Simulation summary

PET-OMat-S (machine-learned potential) predicts that Mn4Pd4BiSb3 (P-43m, no. 215) has a longitudinal acoustic velocity (polycrystalline average) of 3.978 km s⁻¹, an aggregate shear-wave velocity V_S of 1.909 km s⁻¹ and an elastic Debye temperature θ_D of 233.8 K.
HSE06 gives ordered Cd0.5Hg0.5Te (Pmn2_1, no. 31) (at 1 GPa) a theoretical bandgap of 0.7 eV.
MACE-MPA-0 (machine-learned potential) gives ordered AuCd0.5Zn1.5Al0.5Ga0.5S4 (P1, no. 1) a ΔH_f of -0.6 eV atom⁻¹.
r2SCAN gives TiWPtAl3 (Amm2, no. 38) (-3% uniaxial strain along [010]) a distance from W to its farthest first-shell neighbor of 3.042 Å and an average lateral strain of 1.196 %.